Simulation summary

HSE06 run on Y2S (space group P4/nmm) finished: magnitude of the largest Y magnetic moment within atomic spheres = 0.14 μ_B
HSE06 run on Y2FeIrO7 (space group Imma) finished: magnitude of the largest Fe magnetic moment within atomic spheres = 4.02 μ_B, magnitude of the largest Ir magnetic moment within atomic spheres = 0.91 μ_B, magnitude of the largest O magnetic moment within atomic spheres = 0.20 μ_B
HSE06 run on Cr3(PO4)2 (space group P2_1/c) finished: magnitude of the largest Cr magnetic moment within atomic spheres = 3.17 μ_B
HSE06 run on VO (space group Pmmn) finished: magnitude of the largest V magnetic moment within atomic spheres = 2.17 μ_B
HSE06 run on NaTi8O13 (space group P1) finished: magnitude of the largest Ti magnetic moment within atomic spheres = 0.66 μ_B
HSE06 run on Ce2PmSmN4 (space group P2/m) (remark: 4f moments left out) finished: magnitude of the largest Ce magnetic moment within atomic spheres = 0.82 μ_B
HSE06 run on PbCrVO5 (space group C2/c) finished: magnitude of the largest Cr magnetic moment within atomic spheres = 2.37 μ_B
HSE06 run on MnVF5 (space group Immm) finished: magnitude of the largest Mn magnetic moment within atomic spheres = 4.16 μ_B, magnitude of the largest V magnetic moment within atomic spheres = 1.54 μ_B